Calculated properties

m-hafnium(IV) oxide, O site with CN = 3
functional: r2SCAN
d_NN(O–Hf): 2.03 Å
O–Hf stretching force constant for the nearest Hf atom: 7.6 eV/Å²
O–Hf distance to the 2nd nearest Hf atom: 2.04 Å
bond-stretching force constant between oxygen and its 2nd closest hafnium atom: 6.7 eV/Å²
interatomic distance r(O–Hf) to the 3rd closest Hf atom: 2.13 Å
O–Hf stretching force constant for the 3rd nearest Hf atom: 3.9 eV/Å²